Computed values

| crystal | space group | system | method | remark | result |
|---|---|---|---|---|---|
| wz-AlN:Mg,Sn with 16.7% Mg and 16.7% Sn as percentages of all cation sites | - | fully relaxed, single Al32Mg8Sn8N48 SQS | r²SCAN+rVV10 | not checked against measurements | lattice parameter a 3.208 Å; c-axis length 5.134 Å |
| *SiF3CH3 → *CH3 + *SiF3 on the Si-terminated (10-12) facet of TaSi2 | - | - | rev-vdW-DF2 | - | C-Si bond length in the transition state (breaking bond) 2.04 Å; TS imaginary mode frequency with a frozen slab (absolute value) 110 cm⁻¹; Q_ads^TS (Bader, net) -0.48 e; ZPE correction to the forward barrier -0.04 eV |
| isolated Ru atom on suspended pristine graphene | - | - | HSE06+rVV10 on r²SCAN+rVV10 geometries | not checked against measurements | barrier to cross the sheet from its landing position 8.49 eV |
| cubic dysprosium oxide | - | As atom occupying an O lattice site | DD-RSH-CAM | the host's gap may be too wide; this method missed its lab check; 4f levels left out | (3+/1+) charge transition level above the VBM 3.00 eV; (3+/1+) charge transition level below the CBM 3.73 eV; (1+/1-) charge transition level above the VBM 4.38 eV; (1+/1-) charge transition level below the CBM 2.36 eV |
| gas-phase reaction MoOF4 + Si(OCH3)(OSiH3)3 → MoO(OSi(OSiH3)3)F3 + CH3F | - | second reactant: a molecular model of a methoxy group; surface modeled: silica | r²SCAN-D4//ωB97X-D3(BJ) | not checked against measurements; the new group bends back onto the metal, which a surface may not allow | enthalpy of reaction at 298 K -9.1 kJ mol⁻¹ |
| tetragonal (P42/nmc) Hf0.5Zr0.5O2 with W on 6.25% of the cation sites and compensating vacancies on 3.12% of the cation sites | - | stress-free, one quasi-random Zr15Hf14W2O64 cell | GGA-PBEsol | not checked against measurements; the tetragonal cell is distorted, and is tetragonal only on average | pseudocubic lattice parameter, shortest axis 5.068 Å; pseudocubic lattice parameter bpc, with apc ≤ bpc ≤ cpc 5.077 Å; largest of the three pseudocubic cell lengths 5.200 Å |
| non-crystalline In-Zn oxide of metal composition In:Zn = 1:2 | - | In atom (bonded to 5 O; 3.22 Å from the defect) at an O vacancy holding two H (charge 0; as two H on metals; the missing O was bonded to 4 In; nearest metals In at 2.3 Å, In at 2.6 Å, In at 2.6 Å, In at 2.8 Å and Zn at 3.0 Å) | r2SCAN meta-GGA | such values missed their lab check, which had only other elements; a learned potential made the glass | ¹¹⁵In quadrupolar coupling constant C_Q -284 MHz; η (EFG) 0.69 |
| otherwise H-covered Si(110) | - | cell's unreacted Ge-H bonds (1, held in place) around the step SiH2Cl* → SiH* + HCl(g) (at two bonded surface atoms (Ge-SiH2Cl and Ge-H)), 1.3 nm² cell | PBEsol Born charges | not checked against measurements; rough, from few k-points | sum of the infrared intensities of their stretching vibrations before the step, for light polarized along the surface normal 9 km/mol |
| Ti3SiC2 | P63/mmc | Cu migration by the vacancy mechanism, on Si's site, paired with a vacancy of Si | optB86b-vdW on r²SCAN geometries | the same calculation in r2SCAN missed its lab check | Q at fixed vacancy concentration 0.83 eV |
| Cu(CH3)* → Cu* + CH3* on the Cu(111) surface | - | - | RPBE//rev-vdW-DF2 | this method puts whole depositions too far uphill | reaction energy E_rxn, non-interacting separate adsorbates 0.45 eV |
| homogeneous gas reaction in which TiF4 and AlH3 swap ligands to yield TiHF3 and AlH2F | - | - | transition-state theory with Eckart tunneling on ωB97M-V//ωB97X-D3(BJ) | not checked against measurements; in ωB97M-V at 300 °C it's limited by collisions, so only an upper bound; overstated, as the saddle lies below the reactants | base-10 logarithm of the limiting high-pressure rate constant k∞ in cm³ molecule⁻¹ s⁻¹ at 100 °C -9.4; base-10 logarithm of the limiting high-pressure rate constant k∞ in cm³ molecule⁻¹ s⁻¹ at 200 °C -9.3; base-10 logarithm of the limiting high-pressure rate constant k∞ in cm³ molecule⁻¹ s⁻¹ at 300 °C -9.3; base-10 logarithm of the limiting high-pressure rate constant k∞ in cm³ molecule⁻¹ s⁻¹ at 400 °C -9.4 |
| (-111) face of bare monoclinic ZrO2 | - | ordered monolayer of the alcohol C12H26O (R-OH → RO* + H*, R = dodecyl, H* on a surface anion), coverage 2.25 molecules nm⁻², 1 per surface cell | rev-vdW-DF2 | not checked against measurements | average reaction energy per adsorbate (uncoated surface and gas as reference, negative = favourable) -2.31 eV; ΔE_rxn per unit area (vs uncoated surface + gas, negative if exothermic) -5.2 eV/nm² |
| non-crystalline Ga-Zn oxide of metal composition Ga:Zn = 1:1 | - | O atom (bonded to 2 Ga and 2 Zn; to 2 Ga and 1 Zn without the defect; 2.50 Å from the defect) at an O vacancy holding one H (charge -1; as H on metal; the missing O was bonded to 1 Ga and 3 Zn; nearest metals Ga at 1.5 Å, Zn at 1.7 Å, Zn at 1.8 Å, Zn at 2.0 Å and Ga at 3.3 Å) | r2SCAN meta-GGA | not checked against measurements; a learned potential made the glass; metals trap two of the electrons, and in HSE06 such forms are almost never as stable as charge +1; without the cell's charged background, about 0.2 eV higher per unit of positive charge; with the core hole its sign may differ | initial-state O 1s core-level binding energy shift relative to the O average in the defect-free film -0.01 eV; O 1s BE shift (initial state only, same atom, defective minus pristine) 0.16 eV |
| a-InGaZnO4, surface OH number density = 6.9 per nm² | - | etch step *Ga + *OH + HF(g) + HF(g) → *Ga-F + HF(g) + H2O(g) (HF turning OH into H2O, with a second HF as the proton's relay, with its F going to Ga), surface area of 1.16 nm² per cell | r²SCAN+rVV10 | one patch of a glass that a learned potential made; the surface is metastable, as it has a lower form | ΔZPE of reaction (separated reactants → separated products) 0.00 eV |
| gas-phase dissociative electron attachment e⁻ + NbO(OMe) → Nb(OMe) + O⁻ | - | - | PBE0-D3(BJ)//ωB97X-D3(BJ) | not checked against measurements | 0 K thermochemical threshold energy 5.90 eV |
| beta-silicon nitride | - | O–Al complex (O_i–Al_Si), charge 0, spin 1/2, about C1 symmetry, nucleus: Al with 4 N at 1.80 to 1.99 Å and 1 O at 1.99 Å, part of the defect, 1.99 Å from the atom with the most spin | HSE06 hybrid DFT | - | e²qQ/h of ²⁷Al 17.7 MHz; quadrupole asymmetry parameter 0.26; integrated spin magnetization in the atom's Voronoi volume -0.004 electrons; site-projected net spin of s character (PAW sphere) -0.002 electrons; atomic p spin population ρp (PAW sphere) -0.005 electrons |